Simulation summary

[r²SCAN] oxygen vacancy near the a-Al2O3/a-In3GaZn2O8 interface, z = 2.3 Å into a-In3GaZn2O8 (z = 0 at interface 1), bonding neighbors: 2 Ga, 1 Zn (remark: one site in one model; one charge is only metastable; includes a wider rearrangement of the stack; not converged with the cell's size; a lower structure may be missing; the same calculation in HSE06 missed its lab check): E_t − E_v (+2/+1), a-In3GaZn2O8 = 2.73 eV